Computed values

Task: estimate the r2SCAN-D4//ωB97X-D3(BJ) result for the reactant complex of the gas-phase reaction Ru(cyclo[CHCHCHCHN])(EtCp) + Si(NH2)4 → Ru(EtCp)(NH2) + Si(NH2)3(cyclo[NCHCHCHCH]) (singlet; second reactant: a molecular model of an amino group; surface modeled: silicon nitride) (remark: not checked against measurements).
Answer: enthalpy at 298 K relative to the separated reactants -26.1 kJ/mol